Relaxed structures from a DFT study of La in place of Hf at the 180° domain wall on (010) in polar orthorhombic (Pca21) HfO2

They can include metastable forms and reference structures, such as a clean host or a free molecule. Learned potentials proposed many of the starting structures, and made any amorphous part.

The defect with the wall at one place (Hf71LaO144, charge -1), relaxed in r2SCAN+rVV10:
216
Lattice="5.1112 5.1266 0 -5.1112 5.1266 0 -0.0006 -0.0001 44.4468" pbc="T T T"
O -1.335 1.51 0.015
O 1.249 3.726 0.029
O -1.306 3.965 0.028
O 3.805 3.965 0.028
O -3.89 6.181 0.014
O 1.221 6.181 0.014
O -1.335 6.637 0.015
O 1.249 8.853 0.029
Hf 0.028 2.479 1.187
Hf -2.528 5.211 1.187
Hf 2.583 5.211 1.187
Hf 0.028 7.605 1.187
O 1.802 1.862 2.18
O -0.753 5.825 2.18
O 4.359 5.825 2.18
O 1.802 6.989 2.18
O -0.849 3.294 2.795
O -3.404 4.393 2.795
O 1.707 4.393 2.795
O -0.849 8.421 2.795
Hf -2.609 2.716 3.817
Hf 2.502 2.716 3.817
Hf -0.053 4.971 3.816
Hf -0.053 10.098 3.816
O -1.315 1.359 4.752
O -3.871 6.328 4.752
O 1.24 6.327 4.752
O -1.315 6.485 4.752
O 1.245 3.776 5.168
O -1.311 3.911 5.168
O 3.8 3.911 5.168
O 1.245 8.902 5.168
Hf -0.034 2.397 6.095
Hf -2.59 5.289 6.095
Hf 2.521 5.289 6.095
Hf -0.034 7.523 6.095
O 1.83 1.896 7.051
O -0.725 5.789 7.051
O 4.386 5.789 7.051
O 1.83 7.023 7.051
O -0.723 3.227 7.78
O -3.278 4.458 7.78
O 1.833 4.458 7.78
O -0.723 8.353 7.78
Hf -2.583 2.724 8.738
Hf 2.528 2.724 8.737
Hf -0.027 4.96 8.737
Hf -0.027 10.087 8.737
O -1.3 1.347 9.662
O -3.855 6.337 9.662
O 1.256 6.337 9.662
O -1.3 6.473 9.662
O 1.251 3.764 10.079
O -1.304 3.919 10.079
O 3.807 3.919 10.079
O 1.251 8.891 10.079
Hf -0.038 2.405 11.015
Hf -2.593 5.278 11.016
Hf 2.518 5.278 11.015
Hf -0.038 7.531 11.015
O 1.726 1.828 12.037
O -0.829 5.854 12.036
O 4.282 5.854 12.037
O 1.726 6.955 12.036
O -0.728 3.262 12.651
O -3.282 4.421 12.651
O 1.828 4.42 12.651
O -0.728 8.388 12.65
Hf -2.499 2.642 13.645
Hf 2.612 2.642 13.645
Hf 0.056 5.038 13.645
Hf 0.056 10.165 13.645
O -1.27 1.399 14.8
O 1.252 3.611 14.817
O -1.303 4.067 14.819
O 3.808 4.068 14.818
O -3.826 6.28 14.802
O 1.285 6.28 14.801
O -1.27 6.525 14.799
O 1.252 8.737 14.817
Hf -0.083 2.629 16.02
Hf -2.639 5.047 16.02
Hf 2.472 5.047 16.02
Hf -0.083 7.756 16.02
O -1.83 3.281 16.991
O 0.727 4.393 16.992
O -1.831 8.407 16.988
O 0.725 9.521 16.99
O -1.652 5.893 17.549
O 0.904 6.909 17.548
O 0.901 1.783 17.551
O 3.46 5.892 17.55
Hf 0.059 0.146 18.639
Hf 0.058 5.273 18.639
Hf -2.497 7.528 18.638
Hf 2.615 7.524 18.638
O 1.313 3.752 19.548
O -1.242 3.922 19.544
O 3.867 3.923 19.539
O 1.314 8.876 19.539
O -1.229 1.337 19.961
O -3.784 6.336 19.956
O 1.328 6.33 19.954
O -1.23 6.465 19.955
Hf 0.044 2.719 20.917
Hf -2.517 4.949 20.917
Hf 2.603 4.952 20.921
Hf 0.044 7.851 20.915
O -1.832 3.204 21.826
O -4.406 4.479 21.813
O 0.735 4.455 21.843
O -1.83 8.329 21.826
O 0.753 1.89 22.583
O -1.78 5.783 22.571
O 3.323 5.764 22.595
O 0.78 7.001 22.557
Hf 0.098 0.149 23.58
Hf 0.085 5.301 23.553
Hf -2.474 7.509 23.557
Hf 2.661 7.496 23.557
O -3.718 3.784 24.318
O 1.37 3.801 24.443
O -1.18 3.869 24.413
O -1.195 8.993 24.449
O -3.721 6.364 24.871
O 1.363 6.383 24.89
O -1.189 6.455 24.882
O -1.187 1.291 24.95
Hf 0.082 2.749 25.815
Hf -2.421 4.931 25.807
Hf 2.583 4.945 25.831
Hf 0.091 7.859 25.801
O -4.237 4.444 26.527
O 0.63 4.568 26.681
O -1.781 3.2 26.789
O -1.707 8.453 26.851
O 0.862 2.051 27.455
O -1.859 5.796 27.535
O 2.909 5.808 27.568
O 0.6 7.164 27.614
La -0.008 0.084 28.393
Hf 0.046 5.316 28.483
Hf -2.503 7.522 28.531
Hf 2.554 7.551 28.532
O 1.278 3.826 29.397
O -1.242 3.922 29.422
O 3.758 3.807 29.58
O 1.366 8.829 29.597
O -1.345 1.402 29.941
O 1.262 6.34 29.89
O -1.233 6.421 29.883
O -3.738 6.462 29.972
Hf 0.022 2.745 30.775
Hf -2.527 4.968 30.801
Hf 2.544 4.968 30.807
Hf -0.001 7.833 30.834
O -1.822 3.266 31.808
O -4.425 4.484 31.778
O 0.7 4.47 31.768
O -1.849 8.372 31.846
O 0.656 1.931 32.544
O -1.862 5.797 32.53
O 3.225 5.791 32.534
O 0.699 7.034 32.539
Hf -0.011 0.18 33.439
Hf 2.568 7.532 33.447
Hf -0.001 5.297 33.451
Hf -2.569 7.521 33.463
O 1.28 3.8 34.394
O -1.27 3.912 34.403
O 3.839 3.911 34.407
O 1.285 8.923 34.386
O -1.292 1.353 34.84
O -3.851 6.349 34.845
O 1.267 6.355 34.839
O -1.286 6.471 34.839
Hf -0.001 2.736 35.72
Hf -2.558 4.962 35.719
Hf 2.555 4.967 35.718
Hf 0.002 7.865 35.713
O -1.866 3.236 36.705
O -4.418 4.458 36.705
O 0.692 4.46 36.705
O -1.867 8.362 36.704
O 0.662 1.91 37.441
O -1.894 5.786 37.44
O 3.221 5.787 37.44
O 0.662 7.037 37.439
Hf -0.023 0.169 38.362
Hf -0.024 5.297 38.361
Hf -2.579 7.528 38.361
Hf 2.531 7.527 38.362
O 1.262 3.782 39.32
O -1.293 3.914 39.32
O 3.818 3.915 39.32
O 1.262 8.908 39.321
O -1.306 1.37 39.733
O -3.862 6.325 39.733
O 1.25 6.325 39.732
O -1.306 6.497 39.733
Hf -0.002 2.72 40.641
Hf -2.557 4.975 40.641
Hf 2.554 4.975 40.641
Hf -0.002 7.846 40.642
O -1.722 3.33 41.718
O -4.277 4.364 41.718
O 0.834 4.364 41.718
O -1.722 8.457 41.718
O 0.677 1.849 42.291
O -1.878 5.846 42.291
O 3.233 5.846 42.291
O 0.677 6.975 42.291
Hf 2.434 2.488 43.262
Hf -0.123 5.205 43.262
Hf 4.988 5.205 43.262
Hf 2.434 7.614 43.262

The defect with the wall at one place (Hf71LaO144, charge -1), relaxed in r2SCAN+rVV10:
216
Lattice="5.1112 5.1266 0 -5.1112 5.1266 0 -0.0006 -0.0001 44.4468" pbc="T T T"
Hf 0.035 2.497 1.182
Hf -2.52 5.207 1.182
Hf 2.591 5.207 1.182
Hf 0.034 7.623 1.182
O 1.786 1.848 2.149
O -0.773 5.859 2.152
O 4.341 5.857 2.151
O 1.784 6.974 2.152
O -0.948 3.342 2.713
O -3.503 4.364 2.714
O 1.609 4.362 2.713
O -0.945 8.468 2.715
Hf -2.662 2.729 3.8
Hf 2.45 2.725 3.8
Hf -0.105 4.979 3.801
Hf -0.106 10.106 3.801
O 1.198 1.204 4.701
O -1.361 1.376 4.701
O 1.195 6.332 4.706
O -1.36 6.5 4.71
O 1.183 3.788 5.118
O -1.375 3.923 5.116
O 3.736 3.917 5.118
O 1.182 8.917 5.123
Hf -0.091 2.402 6.077
Hf -2.65 5.301 6.083
Hf 2.47 5.303 6.079
Hf -0.091 7.534 6.079
O 1.783 1.924 6.988
O -0.781 5.798 7.005
O 4.36 5.774 6.975
O 1.785 7.049 6.988
O -0.826 3.252 7.72
O 1.734 4.47 7.734
O -0.799 8.363 7.746
O -3.37 4.489 7.758
Hf 2.427 2.744 8.72
Hf -2.708 2.756 8.72
Hf -0.133 4.952 8.716
Hf -0.145 10.103 8.742
O 3.672 6.469 9.48
O 1.148 1.259 9.611
O 1.133 6.383 9.575
O -1.417 6.452 9.605
O 1.142 3.797 10.044
O 3.674 3.889 10.033
O -1.41 3.87 10.053
O 1.139 8.962 10.112
Hf -0.137 2.394 10.964
Hf -2.63 5.308 10.993
Hf 2.374 5.322 10.969
Hf -0.129 7.504 10.978
O 4.19 5.808 11.688
O -0.678 5.685 11.843
O 1.66 1.8 12.013
O 1.734 7.053 11.951
O -0.911 8.202 12.617
O -2.957 4.444 12.73
O 1.811 4.457 12.696
O -0.647 3.09 12.776
Hf -0.093 4.937 13.646
La -0.04 10.169 13.555
Hf -2.602 2.701 13.695
Hf 2.455 2.73 13.693
O 1.194 6.331 14.585
O -1.326 6.427 14.56
O 1.306 1.319 14.742
O -1.414 1.423 14.759
O 1.185 3.831 15.046
O 3.69 3.791 15.134
O -1.309 3.913 15.052
O 1.297 8.851 15.103
Hf -0.069 7.508 15.937
Hf -0.047 2.42 15.997
Hf -2.591 5.285 15.969
Hf 2.479 5.285 15.963
O -0.748 5.783 16.931
O 4.376 5.769 16.941
O 1.801 1.881 17.009
O 1.773 6.987 16.97
O -0.748 3.219 17.701
O -3.273 4.462 17.696
O 1.814 4.456 17.692
O -0.705 8.322 17.706
Hf -2.617 2.721 18.609
Hf 2.521 2.732 18.626
Hf -0.047 4.956 18.613
Hf -0.038 10.073 18.602
O 3.778 6.457 19.548
O -3.887 6.342 19.569
O 1.221 6.342 19.565
O -1.328 6.453 19.556
O 1.238 3.783 20.001
O -1.315 3.899 20.002
O 3.802 3.904 20.007
O 1.244 8.9 20.002
Hf -0.051 2.388 20.875
Hf -2.604 5.286 20.881
Hf 2.51 5.291 20.881
Hf -0.048 7.517 20.882
O 1.819 1.892 21.866
O -0.74 5.793 21.867
O 4.369 5.795 21.867
O 1.817 7.017 21.867
O -0.711 3.216 22.601
O -3.27 4.467 22.602
O 1.845 4.468 22.603
O -0.71 8.343 22.603
Hf -2.581 2.726 23.524
Hf 2.529 2.726 23.523
Hf -0.025 4.956 23.523
Hf -0.027 10.085 23.525
O -1.311 1.346 24.483
O -3.867 6.339 24.483
O 1.244 6.339 24.482
O -1.311 6.472 24.483
O 1.256 3.756 24.895
O -1.299 3.928 24.894
O 3.812 3.929 24.895
O 1.256 8.883 24.895
Hf -0.048 2.408 25.805
Hf -2.603 5.278 25.804
Hf 2.507 5.278 25.803
Hf -0.048 7.534 25.804
O 1.67 1.796 26.881
O -0.885 5.89 26.881
O 4.225 5.89 26.881
O 1.67 6.923 26.881
O -0.729 3.279 27.453
O -3.285 4.407 27.453
O 1.826 4.407 27.453
O -0.729 8.405 27.453
Hf -2.485 2.639 28.425
Hf 2.626 2.639 28.425
Hf 0.071 5.049 28.425
Hf 0.071 10.175 28.425
O -1.301 1.401 29.639
O 1.284 3.617 29.624
O -1.272 4.073 29.623
O 3.839 4.073 29.622
O -3.856 6.289 29.637
O 1.255 6.289 29.637
O -1.301 6.527 29.639
O 1.284 8.744 29.624
Hf -0.08 2.649 30.796
Hf -2.634 5.043 30.796
Hf 2.477 5.043 30.796
Hf -0.08 7.775 30.796
O -1.854 3.265 31.789
O -4.41 4.429 31.789
O 0.701 4.429 31.789
O -1.854 8.391 31.789
O 0.797 1.833 32.405
O -1.759 5.86 32.405
O 3.352 5.86 32.405
O 0.797 6.96 32.405
Hf 0.002 0.156 33.426
Hf 0.002 5.282 33.426
Hf -2.554 7.538 33.427
Hf 2.558 7.538 33.427
O 1.264 3.769 34.361
O -1.292 3.926 34.361
O 3.82 3.926 34.361
O 1.264 8.895 34.361
O -1.296 1.351 34.778
O -3.851 6.343 34.778
O 1.26 6.343 34.778
O -1.296 6.478 34.778
Hf -0.017 2.731 35.704
Hf -2.573 4.965 35.704
Hf 2.539 4.965 35.704
Hf -0.017 7.857 35.704
O -1.882 3.231 36.66
O -4.437 4.465 36.66
O 0.674 4.465 36.659
O -1.882 8.357 36.66
O 0.672 1.9 37.39
O -1.884 5.796 37.39
O 3.227 5.796 37.39
O 0.672 7.027 37.389
Hf -0.023 0.167 38.347
Hf -0.023 5.294 38.347
Hf -2.579 7.53 38.347
Hf 2.532 7.53 38.347
O 1.249 3.78 39.271
O -1.307 3.917 39.271
O 3.804 3.917 39.271
O 1.249 8.907 39.271
O -1.301 1.363 39.688
O -3.857 6.335 39.688
O 1.254 6.335 39.688
O -1.301 6.489 39.688
Hf -0.013 2.722 40.624
Hf -2.568 4.976 40.625
Hf 2.543 4.976 40.625
Hf -0.013 7.849 40.625
O -1.777 3.298 41.645
O -4.333 4.4 41.645
O 0.778 4.4 41.644
O -1.777 8.425 41.645
O 0.678 1.866 42.26
O -1.878 5.833 42.26
O 3.233 5.833 42.26
O 0.678 6.993 42.26
Hf 2.45 2.484 43.255
Hf -0.105 5.216 43.255
Hf 5.006 5.215 43.255
Hf 2.45 7.612 43.255
O -1.301 1.516 44.426
O 1.221 3.729 44.408
O -1.335 3.973 44.41
O 3.777 3.972 44.411
O -3.857 6.186 44.426
O 1.254 6.186 44.427
O -1.301 6.642 44.426
O 1.221 8.855 44.409

The defect with the wall at one place (Hf71LaO144, charge -1), relaxed in r2SCAN+rVV10:
216
Lattice="5.1112 5.1266 0 -5.1112 5.1266 0 -0.0006 -0.0001 44.4468" pbc="T T T"
O -1.296 1.507 0
O 1.264 3.727 0.001
O -1.291 3.961 0
O 3.82 3.961 0
O -3.851 6.181 -0.001
O 1.261 6.181 -0.001
O -1.296 6.634 0
O 1.264 8.854 0.001
Hf 0.06 2.48 1.182
Hf -2.496 5.207 1.182
Hf 2.615 5.207 1.182
Hf 0.06 7.606 1.182
O 1.829 1.856 2.165
O -0.726 5.828 2.165
O 4.385 5.828 2.165
O 1.829 6.983 2.165
O -0.844 3.304 2.766
O -3.4 4.38 2.766
O 1.712 4.38 2.766
O -0.844 8.43 2.766
Hf -2.59 2.713 3.809
Hf 2.521 2.714 3.809
Hf -0.034 4.97 3.809
Hf -0.034 10.097 3.809
O -1.291 1.36 4.733
O -3.847 6.323 4.733
O 1.265 6.323 4.733
O -1.291 6.486 4.733
O 1.262 3.774 5.147
O -1.294 3.908 5.147
O 3.818 3.909 5.147
O 1.262 8.901 5.147
Hf -0.013 2.394 6.087
Hf -2.568 5.287 6.088
Hf 2.543 5.288 6.088
Hf -0.013 7.521 6.087
O 1.852 1.897 7.031
O -0.703 5.785 7.03
O 4.408 5.785 7.031
O 1.852 7.023 7.031
O -0.71 3.228 7.76
O -3.265 4.453 7.76
O 1.846 4.453 7.759
O -0.71 8.355 7.76
Hf -2.568 2.721 8.73
Hf 2.543 2.722 8.73
Hf -0.013 4.958 8.73
Hf -0.013 10.085 8.73
O -1.28 1.346 9.643
O -3.837 6.334 9.642
O 1.275 6.333 9.641
O -1.281 6.473 9.641
O 1.262 3.764 10.059
O -1.292 3.915 10.061
O 3.818 3.916 10.06
O 1.263 8.891 10.059
Hf -0.021 2.403 11.008
Hf -2.577 5.276 11.008
Hf 2.533 5.276 11.008
Hf -0.021 7.529 11.007
O 1.754 1.836 12.009
O -0.801 5.842 12.008
O 4.306 5.845 12.014
O 1.753 6.963 12.009
O -0.718 3.255 12.637
O -3.274 4.42 12.633
O 1.833 4.42 12.633
O -0.72 8.384 12.633
Hf -2.491 2.639 13.639
Hf 2.615 2.645 13.641
Hf 0.058 5.037 13.64
Hf 0.061 10.16 13.639
O -1.252 1.397 14.784
O 1.249 3.613 14.805
O -1.308 4.07 14.802
O 3.8 4.07 14.797
O -3.805 6.28 14.772
O 1.306 6.274 14.773
O -1.25 6.528 14.772
O 1.251 8.732 14.796
Hf -0.076 2.625 16.014
Hf -2.644 5.044 16.018
Hf 2.477 5.05 16.021
Hf -0.078 7.755 16.014
O 0.704 9.532 16.946
O -1.827 3.276 16.967
O 0.738 4.375 16.988
O -1.827 8.405 16.966
O 0.928 1.768 17.524
O -1.615 5.898 17.522
O 0.952 6.882 17.504
O 3.488 5.877 17.55
Hf 0.094 0.132 18.648
Hf 0.082 5.286 18.622
Hf -2.479 7.523 18.625
Hf 2.657 7.505 18.627
O 1.366 8.875 19.413
O 1.352 3.773 19.539
O -1.199 3.897 19.506
O -1.215 9.02 19.543
O -3.743 6.352 19.922
O 1.341 6.368 19.945
O -1.209 6.466 19.939
O -1.207 1.303 20.006
Hf 0.06 2.746 20.901
Hf -2.441 4.94 20.893
Hf 2.565 4.947 20.915
Hf 0.072 7.856 20.886
O -4.248 4.442 21.613
O 0.627 4.564 21.772
O -1.788 3.209 21.876
O -1.713 8.457 21.939
O 0.866 2.041 22.524
O -1.857 5.802 22.61
O 2.916 5.818 22.641
O 0.601 7.159 22.691
La -0.016 0.083 23.478
Hf 0.038 5.315 23.568
Hf -2.51 7.524 23.615
Hf 2.548 7.554 23.616
O 1.269 3.824 24.48
O -1.25 3.924 24.507
O 3.75 3.808 24.665
O 1.358 8.828 24.681
O -1.352 1.403 25.024
O 1.255 6.339 24.971
O -1.24 6.423 24.965
O -3.745 6.462 25.053
Hf 0.015 2.744 25.86
Hf -2.534 4.968 25.886
Hf 2.537 4.969 25.892
Hf -0.008 7.833 25.92
O -1.828 3.267 26.891
O -4.431 4.485 26.861
O 0.693 4.471 26.851
O -1.856 8.372 26.929
O 0.654 1.931 27.627
O -1.864 5.798 27.613
O 3.222 5.79 27.617
O 0.698 7.034 27.622
Hf -0.012 0.181 28.525
Hf -0.002 5.298 28.536
Hf -2.57 7.521 28.549
Hf 2.567 7.532 28.532
O 1.279 3.802 29.474
O -1.27 3.91 29.484
O 3.838 3.91 29.488
O 1.284 8.924 29.466
O -1.291 1.351 29.924
O -3.85 6.351 29.929
O 1.267 6.357 29.923
O -1.286 6.468 29.923
Hf -0.002 2.738 30.803
Hf -2.559 4.961 30.802
Hf 2.554 4.965 30.802
Hf 0.001 7.867 30.797
O -1.879 3.228 31.777
O -4.431 4.466 31.778
O 0.679 4.468 31.778
O -1.881 8.354 31.776
O 0.662 1.917 32.529
O -1.893 5.78 32.528
O 3.222 5.781 32.528
O 0.663 7.043 32.527
Hf -0.008 0.175 33.449
Hf -0.009 5.303 33.447
Hf -2.564 7.522 33.447
Hf 2.546 7.521 33.448
O 1.277 3.795 34.377
O -1.279 3.901 34.377
O 3.833 3.901 34.377
O 1.277 8.921 34.378
O -1.29 1.342 34.827
O -3.845 6.353 34.827
O 1.266 6.353 34.826
O -1.289 6.47 34.826
Hf -0.003 2.735 35.711
Hf -2.558 4.96 35.711
Hf 2.553 4.96 35.711
Hf -0.003 7.862 35.712
O -1.871 3.231 36.683
O -4.426 4.464 36.683
O 0.685 4.464 36.683
O -1.871 8.358 36.683
O 0.667 1.91 37.423
O -1.888 5.785 37.423
O 3.223 5.784 37.423
O 0.667 7.036 37.423
Hf -0.015 0.169 38.356
Hf -0.015 5.295 38.356
Hf -2.57 7.525 38.356
Hf 2.541 7.525 38.356
O 1.268 3.781 39.298
O -1.287 3.912 39.298
O 3.824 3.912 39.298
O 1.269 8.908 39.298
O -1.292 1.365 39.715
O -3.848 6.328 39.715
O 1.264 6.328 39.715
O -1.292 6.491 39.715
Hf 0.008 2.719 40.633
Hf -2.548 4.973 40.633
Hf 2.563 4.973 40.633
Hf 0.008 7.845 40.633
O -1.735 3.311 41.683
O -4.29 4.381 41.683
O 0.821 4.381 41.683
O -1.735 8.437 41.683
O 0.695 1.859 42.281
O -1.86 5.833 42.28
O 3.251 5.833 42.28
O 0.694 6.985 42.281
Hf 2.464 2.482 43.26
Hf -0.093 5.208 43.26
Hf 5.018 5.208 43.26
Hf 2.464 7.608 43.26

The defect with the wall at one place (Hf71LaO144, charge -1), relaxed in r2SCAN+rVV10:
216
Lattice="5.1112 5.1266 0 -5.1112 5.1266 0 -0.0006 -0.0001 44.4468" pbc="T T T"
O -1.289 1.502 0.001
O 1.275 3.723 0.005
O -1.282 3.953 -0.002
O 3.83 3.953 -0.002
O -1.289 6.628 0.001
O 1.275 8.849 0.005
Hf 0.072 2.47 1.179
Hf -2.487 5.199 1.178
Hf 2.624 5.199 1.178
Hf 0.072 7.596 1.179
O -0.709 5.812 2.159
O 4.402 5.812 2.159
O -3.267 6.974 2.162
O 1.844 6.974 2.162
O -0.824 3.288 2.768
O -3.378 4.371 2.768
O 1.733 4.371 2.768
O -0.824 8.415 2.768
Hf -2.572 2.701 3.807
Hf 2.539 2.701 3.807
Hf -0.017 4.956 3.805
Hf -0.017 10.083 3.805
O -1.273 1.344 4.727
O -3.828 6.31 4.726
O 1.284 6.31 4.726
O -1.273 6.471 4.726
O 1.281 3.763 5.146
O -1.274 3.891 5.146
O 3.837 3.891 5.146
O 1.281 8.889 5.146
Hf 0.01 2.377 6.08
Hf -2.546 5.274 6.081
Hf 2.565 5.274 6.081
Hf 0.01 7.503 6.08
O -0.669 5.762 7.017
O 4.442 5.762 7.018
O -3.226 7.014 7.018
O 1.886 7.014 7.018
O -0.68 3.206 7.759
O -3.234 4.441 7.759
O 1.877 4.441 7.759
O -0.68 8.332 7.758
Hf -2.547 2.709 8.724
Hf 2.564 2.709 8.724
Hf 0.008 4.934 8.723
Hf 0.008 10.061 8.723
O -1.26 1.316 9.615
O -3.816 6.326 9.615
O 1.296 6.325 9.614
O -1.26 6.442 9.613
O 1.287 3.766 10.062
O -1.267 3.874 10.063
O 3.843 3.875 10.062
O 1.287 8.892 10.062
Hf 0.018 2.367 10.986
Hf -2.538 5.272 10.987
Hf 2.572 5.272 10.986
Hf 0.017 7.492 10.985
O -0.657 5.752 11.915
O 4.448 5.757 11.918
O -3.213 7.009 11.915
O 1.893 7.007 11.918
O -0.658 3.196 12.664
O -3.213 4.431 12.656
O 1.894 4.433 12.658
O -0.667 8.327 12.654
Hf -2.525 2.693 13.632
Hf 2.582 2.7 13.631
Hf 0.029 4.935 13.631
Hf 0.026 10.056 13.625
O -1.239 1.314 14.548
O -3.8 6.311 14.515
O 1.323 6.304 14.534
O -1.232 6.45 14.526
O 1.296 8.862 14.937
O 1.301 3.747 14.956
O -1.251 3.886 14.957
O 3.856 3.894 14.952
Hf 0.027 2.375 15.907
Hf 2.575 5.246 15.915
Hf -2.537 5.256 15.893
Hf 0.016 7.509 15.908
O 1.828 1.838 16.849
O -0.766 5.818 16.911
O 4.331 5.837 16.946
O 1.782 6.927 16.902
O -0.644 3.236 17.538
O -3.244 4.382 17.48
O -0.697 8.358 17.515
O 1.867 4.404 17.551
Hf -2.421 2.591 18.514
Hf 0.104 5.035 18.542
Hf -2.482 7.744 18.537
Hf 0.113 10.117 18.559
O -3.714 6.274 19.531
O 1.312 8.671 19.603
O 1.274 3.6 19.741
O 3.817 4.016 19.686
O -1.291 4.062 19.668
O 1.343 6.273 19.68
O -1.212 6.529 19.728
O -1.208 1.376 19.758
Hf 2.483 5.021 20.893
Hf -2.584 5.095 20.869
Hf -0.039 7.81 20.902
Hf -0.135 2.735 20.954
O -4.416 4.573 21.518
O 0.625 4.605 21.827
O -1.869 3.349 21.936
O 3.376 3.4 22.005
O 0.914 2.005 22.421
O -1.812 5.905 22.543
O 3.057 5.979 22.507
O 0.646 7.189 22.671
La -0.038 0.072 23.472
Hf -0.009 5.338 23.572
Hf -2.543 7.566 23.607
Hf 2.533 7.584 23.63
O 1.224 3.832 24.48
O -1.288 3.96 24.528
O 3.712 3.84 24.688
O 1.329 8.839 24.706
O 1.328 1.349 25.043
O -1.379 1.416 25.02
O 1.229 6.345 24.958
O -1.281 6.458 24.961
Hf -0.016 2.755 25.867
Hf -2.572 4.996 25.897
Hf 2.504 4.987 25.905
Hf -0.041 7.847 25.929
O -1.853 3.284 26.899
O 3.233 3.262 26.945
O -4.455 4.497 26.877
O 0.669 4.481 26.859
O 0.637 1.943 27.63
O -1.881 5.815 27.619
O 3.205 5.807 27.623
O 0.682 7.043 27.621
Hf -0.033 0.195 28.535
Hf -0.023 5.311 28.542
Hf 2.547 7.548 28.536
Hf -2.591 7.534 28.559
O 1.259 3.814 29.482
O -1.289 3.924 29.491
O 3.819 3.924 29.498
O 1.264 8.936 29.475
O -1.313 1.365 29.931
O -3.87 6.363 29.938
O 1.246 6.369 29.928
O -1.305 6.481 29.931
Hf -0.021 2.749 30.811
Hf -2.577 4.972 30.809
Hf 2.535 4.979 30.808
Hf -0.017 7.878 30.804
O -1.896 3.24 31.784
O 3.213 3.238 31.783
O -4.446 4.476 31.785
O 0.662 4.479 31.784
O 0.647 1.927 32.536
O -1.907 5.789 32.535
O 3.208 5.79 32.534
O 0.649 7.053 32.533
Hf -0.02 0.184 33.455
Hf -0.021 5.313 33.453
Hf -2.576 7.53 33.452
Hf 2.534 7.529 33.454
O 1.267 3.804 34.382
O -1.288 3.908 34.382
O 3.823 3.909 34.382
O 1.267 8.929 34.383
O -1.3 1.35 34.833
O -3.855 6.36 34.832
O 1.256 6.361 34.832
O -1.3 6.477 34.832
Hf -0.011 2.742 35.715
Hf -2.567 4.967 35.714
Hf 2.544 4.966 35.714
Hf -0.011 7.869 35.716
O -1.879 3.237 36.686
O -4.434 4.469 36.687
O 0.678 4.469 36.687
O -1.879 8.363 36.686
O 0.661 1.916 37.428
O -1.893 5.788 37.428
O 3.218 5.788 37.428
O 0.661 7.042 37.428
Hf -0.017 0.173 38.359
Hf -0.017 5.3 38.359
Hf -2.573 7.528 38.358
Hf 2.539 7.528 38.358
O 1.268 3.785 39.3
O -1.287 3.913 39.3
O 3.824 3.913 39.3
O 1.268 8.912 39.3
O -1.293 1.368 39.718
O -3.848 6.331 39.718
O 1.263 6.331 39.718
O -1.293 6.494 39.718
Hf 0.009 2.72 40.635
Hf -2.547 4.975 40.633
Hf 2.564 4.975 40.633
Hf 0.009 7.847 40.635
O -1.732 3.312 41.684
O -4.286 4.381 41.683
O 0.825 4.381 41.683
O -1.732 8.439 41.683
O 0.698 1.861 42.282
O -1.855 5.832 42.28
O 3.256 5.832 42.28
O 0.698 6.987 42.283
Hf -0.088 5.205 43.259
Hf 5.023 5.205 43.259
Hf -2.64 7.605 43.26
Hf 2.471 7.605 43.26
O -3.842 6.175 44.442
O 1.269 6.174 44.442
